First-principles data

When FeSi-type RuSi [P213] (-3% biaxial strain in the (111) plane) is calculated with PET-MAD-S 1.6 (machine-learned potential), the volume is 12.6 Å^3/atom.
When BaSrCdAs2 [Cmc21] (in the unit cell of BaSrMgAs2) is calculated with r²SCAN (remark: without LO-TO splitting), the top zone-centre optical mode is 175 cm⁻¹.
When Mn2AlGe [I4mm] is calculated with LDA, the formation enthalpy is -0.21 eV atom⁻¹.
When Na3SH [Pm-3m] is calculated with HSE06, the effective mass of electrons is 0.37 m₀.
We ran vdW-DF-C09 on AgInSb [Fmmm] and found that its electronic density of states near the Fermi level (within about 0.2 eV) is 0.436 states/eV per atom.
When PbNb2O6 [C2/m] is calculated with MACE-MPA-0 (machine-learned potential), the G_Hill is 37.51 GPa, the E_VRH is 98.94 GPa, the Voigt-Reuss-Hill Poisson ratio ν_VRH is 0.319, the speed of sound (longitudinal, polycrystalline) is 4.933 km/s, the aggregate shear-wave velocity V_S is 2.543 km/s and the elastic Debye temperature θ_D is 339.6 K. Experiment gives PbNb2O6 (phase not stated) a Young's modulus of 29 GPa (ceramic, poled). Experiment gives PbNb2O6 (Amm2) a longitudinal speed of sound of 2.75 km/s (ceramic, thickness direction of transducer element).
When ZrMo2N3 [P4/nmm] is calculated with rev-vdW-DF2, the theoretical electronic band gap is 0.00 eV.
When CuGa2AsS2 [I-4m2] is calculated with HISS, the volume is 19.9 Å^3/atom.
We ran GGA-PBEsol on RhNi2Ag3 [P4/mmm] (in the unit cell of RhNi2Zn3) (remark: without LO-TO splitting) and found that its top zone-centre optical mode is 307 cm⁻¹.
When AgCuSc2S4 [I-42m] is calculated with GGA-PBEsol, the effective mass of electrons is 1.34 m₀.
When Cs2PoBrCl5 [I4mm] ((100) in-plane biaxial strain of +2%) is calculated with DD-r2SCANH, the theoretical electronic band gap is 5.27 eV.
When La2Ti4PdRh3 [Amm2] is calculated with HSE06, the volume is 20.0 Å^3/atom.
We ran HSE06 on Ir3In2Al [P4/mmm] ((001) in-plane biaxial strain of +3.6%) (remark: without LO-TO splitting) and found that its top zone-centre optical mode is 351 cm⁻¹.
We ran HSE06 on InAlP2 [P3m1] and found that its theoretical minimum direct energy gap is 2.460 eV. Experiment gives Al0.5In0.5P (alloy, F-43m) a smallest direct gap of 2.61 eV (film, 6e+17 carriers per cm³, p-type cladding layer in laser structure, photoreflectance).
When TaO [P4/nmm] (uniaxially strained by +2.4% along [001]) is calculated with AM05, the electronic density of states near the Fermi level (within about 0.2 eV) is 0.612 states/eV per atom, the mean carrier speed at the Fermi energy is 4.162 10⁵ m/s, the strain energy E_s is 5.154 meV per atom and the stress along the uniaxial loading direction (positive for tension) is 5.490 GPa.
We ran PET-OMat-S (machine-learned potential) on Ga2In2N3As [Cm] and found that its formation enthalpy is 0.07 eV atom⁻¹.
When Rb2Cu2TeSe [Amm2] is calculated with MACE-MPA-0 (machine-learned potential), the G_Hill is 6.03 GPa, the E_VRH is 15.78 GPa, the Voigt-Reuss-Hill Poisson ratio ν_VRH is 0.307, the speed of sound (longitudinal, polycrystalline) is 2.377 km/s, the aggregate shear-wave velocity V_S is 1.254 km/s and the elastic Debye temperature θ_D is 126.0 K.
We ran HSE06 on Ba3CdSn2O8 [Pm] and found that its theoretical electronic band gap is 3.38 eV.
We ran r²SCAN on YPdSn [P-62m] and found that its volume is 21.7 Å^3/atom.
When LaGaAl [P-6m2] is calculated with WC, the stiffness matrix element C13 is 42.00 GPa, the stiffness matrix element C33 is 83.20 GPa, the stiffness matrix element C44 is 56.08 GPa, the Voigt-Reuss-Hill Poisson ratio ν_VRH is 0.207, the speed of sound (longitudinal, polycrystalline) is 4.983 km/s and the aggregate shear-wave velocity V_S is 3.028 km/s.
We ran r²SCAN on CaPt3Al2 [P6/mmm] and found that its formation enthalpy is -1.11 eV atom⁻¹.
When Ru3Sn2Si [Cmmm] is calculated with MS0, the formation enthalpy is -0.20 eV atom⁻¹.
We ran GGA-PBEsol on Mg2LuZn4 [I4/mmm] and found that its electronic density of states near the Fermi level (within about 0.2 eV) is 0.326 states/eV per atom.
When 2H-VS2 [P63/mmc] is calculated with r2SCAN+rVV10+SOC, the theoretical electronic band gap is 0.00 eV.
When Au5Pd [R32] is calculated with GGA-PBEsol, the formation enthalpy is -0.04 eV atom⁻¹.
We ran r²SCAN on HfZrO4 [Cmmm] (P = 3 GPa) and found that its volume is 12.5 Å^3/atom.
When Rb2KNaAu4Se2S2 [Imm2] is calculated with PBEsol+D3, the volume is 26.6 Å^3/atom.
When PbCaS2 [R-3m] is calculated with HSE06, the theoretical minimum direct energy gap is 2.420 eV.
We ran r²SCAN on Zr3As4 [I-43d] and found that its volume is 19.4 Å^3/atom.
We ran GGA-PBEsol on In2Se [P-3m1] and found that its volume is 26.5 Å^3/atom.
When BaZrF6 [Fm-3m] is calculated with evGW0@r2SCAN, the theoretical minimum direct energy gap is 11.23 eV.
We ran r²SCAN on AlPS2Se2 [P1] (remark: without LO-TO splitting) and found that its top zone-centre optical mode is 522 cm⁻¹.